monoclinic PtNiTa10 (space group C2/m, #12) / r²SCAN (remark: doubtful: the cell and its end members may not have kept one structure) / ΔE_mix vs. Cmmm Ta5Pt and Cmmm Ta5Ni -0.601 meV per atom